DFT results

NiAs-type AlAs (space group P6₃/mmc, no. 194), Na-on-Al substitution, 2.78% Na by PBEsol+D3(BJ) => density of states within about 0.4 eV of the Fermi energy 0.284 states/eV per atom
Ca₅Ir₂Bi (space group Fmmm, no. 69), neutral vacant Ir site, 32-atom cell, from the pure elements by MACE-MPA-0 (machine-learned potential) => ΔE_f 0.87 eV
Ag₆InGa₈ (space group R3̄, no. 148), neutral vacant Ag site, 30-atom cell, from the pure elements by r2SCAN+D3(BJ) => ΔE_f 0.44 eV
SrAu₃Zn₂ (space group P6/mmm, no. 191) by AM05 => ΔH_f -0.44 eV per atom
SrGa4O7 (space group C2/c), Sn substituting for Ga (site 1 of 2), 1 in 8 by HSE (remark: doubtful: it includes the strain energy of another functional's geometry) => substitution energy 2.98 eV
Au₆Sn₃Bi (space group Cmc2₁, no. 36) by PET-MAD-S 1.6 (machine-learned potential) => average volume per atom 22.8 A^3/atom
Sr₄GeTeI₂ (space group P2/m, no. 10) by r²SCAN => cell length a 8.302 Å, b-axis length 4.745 Å, unit-cell parameter c 8.367 Å
zincblende BeSe by HSE => calculated largest spacing between adjacent energy levels near the Fermi level 3.587 eV, calculated energy gap between occupied and unoccupied states 3.587 eV [expt.: band gap 4.3 eV (adamantine, 300 K)]
Hf₅RuRh₄, (110)-oriented slab, about 9 Å thick, with Co for the outermost Rh by r²SCAN => density of states within about 0.2 eV of the Fermi energy 0.560 states/eV per atom
Hf₃Zr₃GaSb₂ (space group P6̄2m, no. 189) by PET-OMat-S (machine-learned potential) => ΔH_f -0.57 eV per atom
KTe(112̄0) (space group P6₃/mmc, no. 194), 8.3 Å film by HSE => surface energy γ 0.24 J/m2
Ag₂Cu (space group Fmmm, no. 69) by GGA-PBEsol => cell length a 4.013 Å, b-axis length 4.030 Å, unit-cell parameter c 33.16 Å, calculated density 10.38 g cm⁻³, average nearest-neighbor distance ⟨d_NN⟩ 2.672 Å, minimum interatomic distance 2.447 Å